PBE+U gives Ag2 F18 Li4 V3 in C2/m a lattice parameter a of 16.68 angstrom, a lattice constant b of 9.576 angstrom, a lattice parameter c of 4.955 angstrom and a cell angle beta (conventional cell) of 100.8 °.

r2SCAN meta-GGA gives Ca1 O6 Sr1 Ti2 in Amm2 (-2% biaxial strain in the (001) plane) a lattice parameter a of 7.580 angstrom, a lattice constant b of 5.386 angstrom, a lattice parameter c of 5.626 angstrom, a ρ of 4.619 g/cc, an average nearest-neighbor distance of 2.001 angstrom and a shortest bond length from Ti to its first coordination sphere of 1.851 angstrom.

r2SCAN meta-GGA predicts that Ba2Sn2O5Te in I422 (at 2 GPa) has a lattice parameter a of 6.075 angstrom, a lattice parameter c of 9.482 angstrom, a ρ of 6.830 g/cc, an average nearest-neighbor distance of 2.370 angstrom and a mean bond length between the Ba site and its 8 nearest neighbours of 3.051 angstrom.

GGA-PBE predicts that Al3 O6 V1 in R3 (-3% biaxial strain in the (0001) plane) has a lattice parameter a of 4.746 angstrom, a lattice parameter c of 13.59 angstrom, a ρ of 4.282 g/cc, an average nearest-neighbor distance of 1.861 angstrom, a shortest bond length from Al to its first coordination sphere of 1.836 angstrom and a longest center-to-vertex distance in the Al coordination polyhedron of 1.995 angstrom.

GGA-PBE predicts that Hf1 O6 Sr2 Ti1 in P4/mmm (at 10 GPa) has a lattice parameter a of 5.605 angstrom, a lattice parameter c of 3.995 angstrom, a ρ of 6.583 g/cc, an average nearest-neighbor distance of 2.122 angstrom, a shortest bond length from Hf to its first coordination sphere of 1.998 angstrom and a longest center-to-vertex distance in the Hf coordination polyhedron of 2.039 angstrom.

GGA-PBE gives SrPbSn2O6 in I-42m (+1% uniaxial strain along [001]) a lattice parameter a of 5.738 angstrom, a lattice parameter c of 8.463 angstrom, a ρ of 7.489 g/cc, an average nearest-neighbor distance of 2.198 angstrom, a shortest bond length from O to its first coordination sphere of 2.080 angstrom and a longest center-to-vertex distance in the O coordination polyhedron of 2.116 angstrom.

Measurements on Hf2 Pd1 (I4/mmm) find a = 3.251, c = 11.061 Å (C11b). GGA-PBE gives Hf2 Pd1 in I4/mmm a lattice parameter a of 3.291 angstrom, a lattice parameter c of 10.81 angstrom, a ρ of 13.14 g/cc and an average nearest-neighbor distance of 2.887 angstrom.

GGA-PBEsol predicts that Hf1 O4 Sn1 in Cmmm (+2% uniaxial strain along [010]) has a lattice parameter a of 6.786 angstrom, a lattice constant b of 6.961 angstrom, a lattice parameter c of 3.176 angstrom, a ρ of 7.997 g/cc, an average nearest-neighbor distance of 2.075 angstrom and a shortest bond length from O to its first coordination sphere of 2.062 angstrom.